| compound | symmetry | case | method | remark | result |
|---|---|---|---|---|---|
| organosilicate glass (SiCOH) with two methyl groups to three Si (modelled as Si27C18O45H54) | - | reaction Si-O + H2S → Si-SH + H-O of one molecule with one Si-O bond, at one 1.63 Å bond picked for a low transition state, with the attacked Si bonded to 3 O and 1 C, and the leaving O to 2 Si at an angle of 140° to the bond, at the transition state | r2SCAN+rVV10 | the glass is a bond-switching model | Bader atomic charge Q of the attacked silicon centre 3.00 e; net Bader charge on the departing O -1.51 e; q<sub>Bader</sub>(S of the molecule) -0.60 e; partial charge (Bader) on the transferred H 0.64 e |
| hydrolytic scission of the Si–N linkage of Si(NHSiH<sub>3</sub>)<sub>2</sub>(OH)-NHSiH<sub>3</sub>, a molecular model of silicon nitride, facilitated by 1,2-diaminoethane in aqueous medium | - | 3 extra explicit H2O, [etchant] = 1 M, associative pathway | PBE0-D3(BJ)/SMD//B3LYP-D4 | this method missed its lab check; ωB97M-V's Si-N barriers are far below those from measured etch rates | Gibbs free energy barrier at 25 °C (largest rise from the reactants or any preceding minimum) 66.5 kJ mol⁻¹; decadic logarithm of the Eyring–Polanyi rate per bond in s⁻¹ at 25 °C with etchant at 1 mol dm⁻³ 1.1 |
| bare α-Al<sub>2</sub>O<sub>3</sub> (0001) substrate | - | Si atom (in C3H9Si; bonded to 3 C, and to O of the surface) of the adsorbed product of the step SiMe3Cl → SiMe3* + Cl*, adsorbed at a surface density of 0.73 × 10¹⁴ per cm² | PBEsol ΔSCF on r2SCAN+rVV10 geometries | its lab check passed, but had no case like this; the product may have lower forms | Si 2p3/2 BE (vs. E<sub>vac</sub> of the adsorbate-free surface, one-point calibration to experiment) 105.90 eV |
| protonolysis reaction Al(CH<sub>3</sub>)<sub>2</sub>Cl(g) + HCl(g) → Al(CH<sub>3</sub>)Cl<sub>2</sub>(g) + CH<sub>4</sub>(g) | - | - | transition-state theory with Eckart tunneling on ωB97M-V//ωB97X-D3(BJ) | this method missed its lab check on rates | decadic logarithm of the fraction of reactive collisions in the infinite-pressure limit at 100 °C -5.4; decadic logarithm of the fraction of reactive collisions in the infinite-pressure limit at 200 °C -5.1; decadic logarithm of the fraction of reactive collisions in the infinite-pressure limit at 300 °C -4.8; decadic logarithm of the fraction of reactive collisions in the infinite-pressure limit at 400 °C -4.6 |
| bare TiN(100) | - | reaction [C4H10N]* + Ru(tmm)(CO)3 → [C4H10N]Ru(tmm)(CO)2* + CO (Ru(tmm)(CO)3 = tricarbonyl(trimethylenemethane)ruthenium) at a full inhibitor layer of butylamine (bound by BuNH2 → C4H10N* + ½ H2; 5.6 per nm²), less one molecule per cell,, 1.78 nm² cell, gas at 10 Pa | transition-state theory on optB88-vdW//r2SCAN+rVV10 | not checked against measurements; a higher saddle may lie on the way; a spectator ligand has slipped on or left its metal; an unconfirmed saddle; its electronic state is in doubt; with estimated vibrations | Arrhenius E<sub>a</sub> of the reaction from the adsorbed state at 250 °C 2.39 eV; log10 of the forward rate constant from the adsorbed state (s⁻¹) at 250 °C -12.1 |
| Σ21 (4-21)[11-2] symmetric tilt grain boundary in fcc Ag | - | - | LAK + Landauer transport | the same calculation in r2SCAN missed its lab check | ASR (area-specific resistance) 0.102 fΩ m²; average probability of electron reflection 8.28 %; specific Landauer conductance (per unit area) 0.8093 ×10¹⁵ S/m² |
| hydroxylated monoclinic ZrO2(-111), with 4.5 bridging OH per nm² | - | Ru atom (bonded to 4 O, and to 2 O of the surface) of intact adsorbed RuO4, coverage 0.75 per nm² | r2SCAN on r2SCAN+rVV10 geometries | a bond of the surface opens; less sure, as electrons probably drifted into a level that the hole pulls down | atoms-in-molecules (AIM) charge on Ru with the core vacancy present and its charge counted 1.71 e; adsorbate Bader electron gain in the core-hole state (overstates charge transfer) 0.77 |
| gaseous ZrI | - | name: zirconium monoiodide | ωB97X-D3(BJ) | a ground state's spin is unsure | zero-point energy 0.014 eV; vibrational wavenumber in the harmonic approximation 233 cm^-1 |
| Pt on S's site in free-standing monolayer 2H-MoS2 | - | - | hybrid DFT (HSE06) | a hybrid suits the metal reservoir poorly; not checked against measurements | formation energy when neutral (from fcc Pt and α-S) 2.90 eV |
| Si(100)-2×1 with the dangling bond of every dimer atom saturated by one F | - | etch step (*Ge)(*Si)(*SiF)SiF + HF(g) → (*Si)(*SiF)SiF2 + *GeH (HF breaking the Si-Ge back bond; Ge in place of one of the site's Si neighbours), lateral cell size: 1.18 nm² | transition-state theory on rev-vdW-DF2//r2SCAN+rVV10 | r2SCAN+rVV10 missed its lab check on barriers | log₁₀ of the barrier-crossing rate (s⁻¹ per free site) from the gas phase at 25 °C and 1 Torr -13.9; log₁₀ of the barrier-crossing rate (s⁻¹ per free site) from the gas phase at 250 °C and 1 Torr -6.7; log₁₀ of the barrier-crossing rate (s⁻¹ per free site) from the gas phase at 600 °C and 1 Torr -2.7; base-10 logarithm of the first-order rate constant in s⁻¹ for reaction of the adsorbed reactant at 25 °C -9.6; base-10 logarithm of the first-order rate constant in s⁻¹ for reaction of the adsorbed reactant at 250 °C -0.3; base-10 logarithm of the first-order rate constant in s⁻¹ for reaction of the adsorbed reactant at 600 °C 4.6 |
| the reaction MoOCl* → MoCl* + O* on Mo(321) | - | - | rev-vdW-DF2 | this method missed its lab check | energy barrier for the surface reaction from the adsorbed initial state 0.61 eV |
| amorphous InGaZnO_x (In/Ga/Zn molar ratio 5/1/3) | - | O atom (neighbours Zn at 2.01 Å (which has 4 O), In at 2.11 Å (5 O), In at 2.17 Å (7 O), In at 2.30 Å (6 O); 2.51 Å from the defect) at an O vacancy (charge +2; the missing O was bonded to 2 In and 1 Zn; nearest metals Zn at 2.0 Å, In at 2.4 Å, In at 2.5 Å, In at 3.4 Å and In at 3.5 Å) | LAK on r2SCAN geometries | such values missed their lab check; a learned potential made the glass; the sign means little, as η is near 1 | oxygen-17 quadrupolar coupling C_Q 2.01 MHz; asymmetry parameter η of the electric field gradient tensor 0.87 |
| GaInO<sub>4</sub>Zn | P2/m | Pt-for-Ga substitution (Pt<sub>Ga</sub>), Ga and Zn ordered in rows, charge 0, spin 1/2, about Cs symmetry, nucleus: Pt with 5 O at 2.02 to 2.18 Å, part of the defect and with the most spin | PBEsol on HSE06 geometries | transition-metal guests' couplings missed their lab check; much of the isotropic part may be the PAW potential's error; the orbital term is left out, and may be large | A<sub>iso</sub>(¹⁹⁵Pt) 1431 MHz |
| Al(110) surface carrying 13.3 adsorbed fluorine atoms per nm², with no termination before adsorption | - | reaction F(g) → F(surface), in-plane supercell area: 0.90 nm2 | r2SCAN+rVV10 | this method missed its lab check; a rebuilt layer, which a real surface needn't reach | average reaction energy from zero to this coverage -5.68 eV |
| Al<sub>2</sub>Pt | Fm-3m | Cl bound to the Al vacancy | r2SCAN+rVV10 on rescaled r2SCAN geometries | not checked against measurements; a lower, broken-up form of the interstitial isn't counted | base-10 logarithm of the number of vacancies per host atom needed to bind half of the chlorine atoms at 100 °C -34.4; base-10 logarithm of the number of vacancies per host atom needed to bind half of the chlorine atoms at 400 °C -18.6; base-10 logarithm of the number of vacancies per host atom needed to bind half of the chlorine atoms at 800 °C -11.2 |
| rocksalt-structured Al<sub>0.83</sub>Sc<sub>0.17</sub>N with substitutional Lu at a cation fraction of 2.08% | - | zero stress, one Al<sub>39</sub>Sc<sub>8</sub>LuN<sub>48</sub> special quasirandom structure (SQS) | DFT (r2SCAN) | not checked against measurements | a lattice parameter 4.152 Å |
| gas-phase reaction IrCp(CO)2 → Ir(CO)2 + Cp | - | - | PBE0-D3(BJ) | not checked against measurements; spin-orbit coupling is treated only roughly | bond dissociation energy at 298 K (as an enthalpy) 394.8 kJ mol⁻¹; reaction entropy at 298 K and 1 bar 187 J/(mol K) |
| amorphous InGaZnO_x (In/Ga/Zn molar ratio 1/1/4) | - | Zn atom (neighbours O at 1.88, 1.89 and 1.93 Å; nearest metal Ga at 2.77 Å; 2.05 Å from the defect) at an O vacancy (charge +2; the missing O was bonded to 1 In and 3 Zn; nearest metals Zn at 1.9 Å, Zn at 2.1 Å, In at 2.2 Å, Zn at 2.5 Å and Zn at 3.6 Å) | DFT (r2SCAN) | not checked against measurements; a learned potential made the glass; without the cell's charged background, about 0.2 eV higher per unit of positive charge; with the core hole its sign may differ | initial-state zinc 1s core-electron binding energy minus its mean value in the film without defects 1.36 eV; ΔE<sub>B</sub>(Zn 1s, initial state) with respect to the same site in the defect-free cell 1.40 eV |
| the reaction acac* → CH3C(O)CHC(CH2)O* + H* on Ni/Si-terminated NiSi(010) (axes b < a < c) | - | acac: acetylacetonate | RPBE//rev-vdW-DF2 | not checked against measurements | reaction energy with each species adsorbed separately 0.07 eV |
| reaction of the GaN model cluster Ga(OH)<sub>2</sub>(H<sub>2</sub>O)-NHGa(OH)<sub>2</sub>(H<sub>2</sub>O) with HF<sub>2</sub>⁻ and NH<sub>4</sub>⁺ in water that breaks the Ga–N bond | - | 3 more waters included explicitly, 1 mol dm⁻³ etchant with its components already associated, metal first takes up the new ligand | ωB97M-V/SMD//B3LYP-D4 | this method missed its lab check; includes the metal's uptake of water; the metal may hold too few waters; forms with a further bridge, which can be much lower, were left out | G(reactant complex) − G(separated reactants) at 25 °C -7.4 kJ mol⁻¹; G(TS1) − G(separated reactants) for Ga–F formation at 25 °C 9.4 kJ mol⁻¹; Gibbs free energy of the first intermediate (bond intact, new non-water ligand on the metal) relative to the separated reactants at 25 °C -20.8 kJ mol⁻¹; ΔG of TS2 vs. separated reactants (Ga–F formation, 25 °C) 0.1 kJ mol⁻¹; G<sub>rel</sub> of intermediate 2 after coordination of a new non-water ligand to the metal and before bond cleavage (25 °C, reference: separated reactants) -39.4 kJ mol⁻¹; ΔG(separated reactants → Ga-N cleavage TS3) at 25 °C 14.1 kJ mol⁻¹ |
| MoSi2 | I4/mmm | free-standing 0.78 nm thick (001) film, 6 atomic layers, both faces Si-terminated and cut 1.29 Å above the next Mo layer, with 9.7 N atoms/nm² adsorbed in an ordered layer on the top face, 300 K, current along [110] | DFT (r2SCAN) | not checked against measurements; for the clean film: very sensitive to the Fermi level | ballistic conductance ratio G/G<sub>clean</sub> (same crystallographic direction) 1.84 |
| O vacancy near the amorphous SiO<sub>2</sub>/amorphous InGaZnO<sub>4</sub> interface | - | with the Fermi level at the a-InGaZnO<sub>4</sub> VBM and O<sub>2</sub> molecules as reference state, 3.2 Å into a-SiO<sub>2</sub> from interface 1, 2 silicon neighbors | HISS | one site in one model; includes a wider rearrangement of the stack; not converged with the cell's size; not checked against measurements | E<sub>f</sub> (q = +2) -1.49 eV |
| gas-phase ion-pair formation e⁻ + RuCpMe(CO) → RuCpMe⁻ + CO⁺ + e⁻ | - | - | ωB97M-V//ωB97X-D3(BJ) | not checked against measurements; a ground state's spin is unsure | minimum energy thermochemically required for the reaction at 0 K 15.59 eV |
| SiO2 on Si(001) under 1.5% biaxial tension | - | Si atom (bonded to 1 O at 1.68 Å and 3 Si at 2.33 to 2.40 Å; 2.0 Å into the Si from the interface) in a stack | r2SCAN ΔSCF on HSE06 geometries | atoms' shifts narrowly missed their lab check; one small model of the interface; the frozen core made Si's shifts 12% too large in test molecules | Si 2p BE shift (reference: mean Si⁰ peak position inside the Si layer) 0.73 eV |